G0W0 from r2SCAN run on Bi12OsO20 (I23) finished: calculated band gap by G0W0, as the ionisation rates use it = 1.21 eV, holes' onset of fast impact ionisation by G0W0 = 4.9 eV, lifetime of electrons 15 eV above the conduction bottom by G0W0 = 0.73 fs